Simulation summary

1. In2O3 (amorphous), one H2 molecule, at one cell's bottleneck, in a ring of 3 In and 3 O atoms, centred 1.84 Å from the nearest atom of the undisturbed glass, closest contact H to O 1.87 Å: r2SCAN+rVV10 (remark: not checked against measurements; a learned potential made the glass; for the intact gas, which may also react with the glass; a lower path may be missing) bottleneck energy of the easiest permeation path through the glass, relative to the permeant in vacuum 2.12 eV, migration barrier from the lowest-energy site to the highest saddle point on the most favorable path through the glass 1.76 eV, ZPE correction to the activation energy of permeation 0.20 eV